{"compound": "α-Mn2O3", "space_group": "Ia-3, no. 206", "system": "neutral O-site vacancy, 40-atom cell, O-rich", "method": "r2SCAN+rVV10", "formation energy [eV]": 3.80}